Calculated properties

orthorhombic LiN in Pmmm by a learned potential, harmonic, on a structure that the potential relaxed and DFT didn't -> wavenumber of the lowest-lying q = 0 optical phonon computed with an ML potential (negative for an unstable mode) 252 cm^-1, maximum phonon frequency at Γ from a machine-learned interatomic potential (no NAC) 1537 cm^-1, lowest phonon frequency at cell-doubling wavevectors from a machine-learning potential (negative if imaginary) -32 cm^-1, frequency of the most unstable phonon mode with a machine-learned interatomic potential (negative, or 0 if all modes are stable) -32 cm^-1, highest phonon wavenumber calculated with a machine-learning force field 1537 cm^-1
trigonal Sr2PdC3 in P3m1 by a learned potential, harmonic, on a structure that the potential relaxed and DFT didn't -> wavenumber of the lowest-lying q = 0 optical phonon computed with an ML potential (negative for an unstable mode) 35 cm^-1, maximum phonon frequency at Γ from a machine-learned interatomic potential (no NAC) 1439 cm^-1, lowest phonon frequency at cell-doubling wavevectors from a machine-learning potential (negative if imaginary) 14 cm^-1, frequency of the most unstable phonon mode with a machine-learned interatomic potential (negative, or 0 if all modes are stable) 0 cm^-1, highest phonon wavenumber calculated with a machine-learning force field 1470 cm^-1, mean phonon frequency ⟨ω⟩ (MLIP) 481 cm^-1
Ti2O in Pnnm by a learned potential, harmonic, on a structure that the potential relaxed and DFT didn't -> wavenumber of the lowest-lying q = 0 optical phonon computed with an ML potential (negative for an unstable mode) 203 cm^-1, maximum phonon frequency at Γ from a machine-learned interatomic potential (no NAC) 532 cm^-1, lowest phonon frequency at cell-doubling wavevectors from a machine-learning potential (negative if imaginary) 148 cm^-1, frequency of the most unstable phonon mode with a machine-learned interatomic potential (negative, or 0 if all modes are stable) 0 cm^-1, highest phonon wavenumber calculated with a machine-learning force field 532 cm^-1, mean phonon frequency ⟨ω⟩ (MLIP) 331 cm^-1
InBi4F in P-3m1 by a learned potential, harmonic, on a structure that the potential relaxed and DFT didn't -> wavenumber of the lowest-lying q = 0 optical phonon computed with an ML potential (negative for an unstable mode) 15 cm^-1, maximum phonon frequency at Γ from a machine-learned interatomic potential (no NAC) 287 cm^-1, lowest phonon frequency at cell-doubling wavevectors from a machine-learning potential (negative if imaginary) -77 cm^-1, frequency of the most unstable phonon mode with a machine-learned interatomic potential (negative, or 0 if all modes are stable) -92 cm^-1, highest phonon wavenumber calculated with a machine-learning force field 308 cm^-1
MnP-type IrSi in Pnma by a learned potential, harmonic, on a structure that the potential relaxed and DFT didn't -> wavenumber of the lowest-lying q = 0 optical phonon computed with an ML potential (negative for an unstable mode) 90 cm^-1, maximum phonon frequency at Γ from a machine-learned interatomic potential (no NAC) 432 cm^-1, lowest phonon frequency at cell-doubling wavevectors from a machine-learning potential (negative if imaginary) 46 cm^-1, frequency of the most unstable phonon mode with a machine-learned interatomic potential (negative, or 0 if all modes are stable) -25 cm^-1, highest phonon wavenumber calculated with a machine-learning force field 462 cm^-1
tetragonal YCuSb2 in P4/nmm, element: Sb by a learned potential, harmonic, on a structure that the potential relaxed and DFT didn't -> wavenumber of the lowest-lying q = 0 optical phonon computed with an ML potential (negative for an unstable mode) 49 cm^-1, maximum phonon frequency at Γ from a machine-learned interatomic potential (no NAC) 186 cm^-1, lowest phonon frequency at cell-doubling wavevectors from a machine-learning potential (negative if imaginary) 32 cm^-1, frequency of the most unstable phonon mode with a machine-learned interatomic potential (negative, or 0 if all modes are stable) 0 cm^-1, highest phonon wavenumber calculated with a machine-learning force field 191 cm^-1, mean phonon frequency ⟨ω⟩ (MLIP) 124 cm^-1
NbSeBr in R3m by a learned potential, harmonic, on a structure that the potential relaxed and DFT didn't -> wavenumber of the lowest-lying q = 0 optical phonon computed with an ML potential (negative for an unstable mode) 153 cm^-1, maximum phonon frequency at Γ from a machine-learned interatomic potential (no NAC) 335 cm^-1, lowest phonon frequency at cell-doubling wavevectors from a machine-learning potential (negative if imaginary) 23 cm^-1, frequency of the most unstable phonon mode with a machine-learned interatomic potential (negative, or 0 if all modes are stable) 0 cm^-1, highest phonon wavenumber calculated with a machine-learning force field 337 cm^-1, mean phonon frequency ⟨ω⟩ (MLIP) 189 cm^-1
Mg2InGa in Fm-3m by a learned potential, harmonic, on a structure that the potential relaxed and DFT didn't -> wavenumber of the lowest-lying q = 0 optical phonon computed with an ML potential (negative for an unstable mode) 78 cm^-1, maximum phonon frequency at Γ from a machine-learned interatomic potential (no NAC) 185 cm^-1, lowest phonon frequency at cell-doubling wavevectors from a machine-learning potential (negative if imaginary) -22 cm^-1, frequency of the most unstable phonon mode with a machine-learned interatomic potential (negative, or 0 if all modes are stable) -22 cm^-1, highest phonon wavenumber calculated with a machine-learning force field 220 cm^-1
tetragonal HfH2Br2 in P-4m2, element: H by a learned potential, harmonic, on a structure that the potential relaxed and DFT didn't -> wavenumber of the lowest-lying q = 0 optical phonon computed with an ML potential (negative for an unstable mode) 60 cm^-1, maximum phonon frequency at Γ from a machine-learned interatomic potential (no NAC) 1675 cm^-1, lowest phonon frequency at cell-doubling wavevectors from a machine-learning potential (negative if imaginary) 14 cm^-1, frequency of the most unstable phonon mode with a machine-learned interatomic potential (negative, or 0 if all modes are stable) 0 cm^-1, highest phonon wavenumber calculated with a machine-learning force field 1851 cm^-1, mean phonon frequency ⟨ω⟩ (MLIP) 520 cm^-1
orthorhombic LuBeF5 in Pnma by a learned potential, harmonic, on a structure that the potential relaxed and DFT didn't -> wavenumber of the lowest-lying q = 0 optical phonon computed with an ML potential (negative for an unstable mode) 45 cm^-1, maximum phonon frequency at Γ from a machine-learned interatomic potential (no NAC) 965 cm^-1, lowest phonon frequency at cell-doubling wavevectors from a machine-learning potential (negative if imaginary) 26 cm^-1, frequency of the most unstable phonon mode with a machine-learned interatomic potential (negative, or 0 if all modes are stable) 0 cm^-1, highest phonon wavenumber calculated with a machine-learning force field 974 cm^-1, mean phonon frequency ⟨ω⟩ (MLIP) 350 cm^-1
triclinic Hg2SnBr6 in P-1 by a learned potential, harmonic, on a structure that the potential relaxed and DFT didn't -> wavenumber of the lowest-lying q = 0 optical phonon computed with an ML potential (negative for an unstable mode) 10 cm^-1, maximum phonon frequency at Γ from a machine-learned interatomic potential (no NAC) 241 cm^-1, lowest phonon frequency at cell-doubling wavevectors from a machine-learning potential (negative if imaginary) -20 cm^-1, frequency of the most unstable phonon mode with a machine-learned interatomic potential (negative, or 0 if all modes are stable) -20 cm^-1, highest phonon wavenumber calculated with a machine-learning force field 257 cm^-1
monoclinic ZrV2H3 in Cc, element: H by a learned potential, harmonic, on a structure that the potential relaxed and DFT didn't -> wavenumber of the lowest-lying q = 0 optical phonon computed with an ML potential (negative for an unstable mode) 159 cm^-1, maximum phonon frequency at Γ from a machine-learned interatomic potential (no NAC) 1544 cm^-1, lowest phonon frequency at cell-doubling wavevectors from a machine-learning potential (negative if imaginary) 113 cm^-1, frequency of the most unstable phonon mode with a machine-learned interatomic potential (negative, or 0 if all modes are stable) 0 cm^-1, highest phonon wavenumber calculated with a machine-learning force field 1546 cm^-1, mean phonon frequency ⟨ω⟩ (MLIP) 758 cm^-1